Simulation summary

cubic InTe2 (#205)
functional: rVV10
formation energy: -0.12 eV per atom

tetragonal FeNi4Cu3 (#123)
functional: MACE-MPA-0 (machine-learned potential)
lowest q = 0 optical phonon frequency ν_opt (minus sign if imaginary): 77.18 cm⁻¹

hexagonal NbMoC2 (#189)
functional: r²SCAN
remark: doubtful: the average over energy may be far from the value at the Fermi level itself, and can even change the other way
average DOS within approximately ±0.4 eV of the Fermi level: 0.552 states/eV per atom

rhombohedral LaYSbBi (#160), under uniaxial strain of +2% in the [11-20] direction
functional: HISS+SOC
average DOS within approximately ±0.2 eV of the Fermi level: 0.105 states/eV per atom

WCo4Al3 (I4/mmm)
functional: EAM (force field)
elastic constant C11: 178.6 GPa
elastic constant C12: 34.34 GPa
elastic constant C13: 105.2 GPa
elastic constant C33: 149.1 GPa
elastic constant C44: 59.66 GPa

NiAu2Sn4 (R-3m), on the lattice of PdAu2Sn4
functional: r²SCAN
average DOS within approximately ±0.2 eV of the Fermi level: 0.451 states/eV per atom

rhombohedral CdZn4Se4Te (#160), biaxially strained by +1% in the (0001) plane
functional: HSE06
strain perpendicular to the (0001) plane: -0.640 %

rhombohedral RbSmO2 (#166)
functional: BEEF-vdW
average DOS within approximately ±0.2 eV of the Fermi level: 1.168 states/eV per atom
mean magnitude of the group velocity on the Fermi surface: 0.598 10⁵ m/s
degree of spin polarisation around EF: 100 %
largest single-site spin moment (m_max): 5.054 μ_B

trigonal TiCuB (#164), biaxially strained by +3% in the (0001) plane
functional: r²SCAN
mean atomic volume: 12.0 Å^3/atom

C22H12S4 (P-1)
functional: SG4
conduction-band effective mass: 3.65 m0

monoclinic Mo3Ni2AgAl15 (#8)
functional: PBEsol
mean atomic volume: 15.2 Å^3/atom

cadmium silicon phosphide chalcopyrite, under uniaxial strain of -2.4% in the [110] direction
functional: r²SCAN
conduction-band effective mass: 0.33 m0